Calculated properties

| crystal | system | theory | remark | result |
|---|---|---|---|---|
| amorphous SiO$_2$ surface with an OH density of 4.1 nm⁻² | reaction O-H* + SiMe2(NMe2)2 → O-SiMe2(NMe2)* + HNMe2 (SiMe2(NMe2)2 = bis(dimethylamino)dimethylsilane), 1.45 nm² supercell | r2SCAN+rVV10 | not checked against measurements; one patch of a glass that a learned potential made; the slab has a lower form | reaction energy to the adsorbed products, relative to the separated reactants -1.69 eV; net reaction energy with reactants and products at infinite separation -1.28 eV; energy required to desorb the gaseous product 0.41 eV |
| clean InAs(001)-c(4×4)β | reaction 2 As (top layer) → As2(g) + a dimer vacancy (desorption of a group V dimer) at the two atoms of one dimer (bare As and bare As), the dimer is the middle one of its block, 1.48 nm² cell | RPBE//r2SCAN+rVV10 | not checked against measurements; for the first to leave a perfect terrace | E$_{rxn}$ to fully separated products 2.88 eV |
| Ru(0001) (clean surface) | reaction PhPO3H2 → C6H6O3P* + H* (by C-H scission; PhPO3H2 = phenylphosphonic acid), 1.01 nm² supercell | rev-vdW-DF2//r2SCAN+rVV10 | not checked against measurements | reaction energy to the adsorbed products, relative to the separated reactants -3.08 eV |
| the reaction Al(CH3)3* + IrF6* → Al(CH3)3F* + IrF5* on Al/Ir-terminated IrAl(110) | - | rev-vdW-DF2 | this method puts whole depositions too far uphill; a bond is so stretched that an adsorbate may be little more than its pieces; the surface itself rearranges | reaction energy for separately adsorbed reactants and products -2.87 eV |